1. TiNi2Te3 (space group P21/m), neutral Te vacancy (next to 3 Ni and 1 Ti), 24-atom cell, from the pure elements: LDA (remark: doubtful: it includes the strain energy of another functional's geometry) formation energy 3.01 eV